DFT results

| compound | space group | system | theory | configuration coordinate displacement ΔQ for the +1/0 transition [amu^½ Å] | largest shift in atomic position between the relaxed +1 and 0 charge states [Å] |
|---|---|---|---|---|---|
| α-aluminum oxide | R3̄c | Rh at the Al position, total magnetization (μB): 1 for q = +1, 0 for q = 0 | r²SCAN | 0.79 | 0.06 |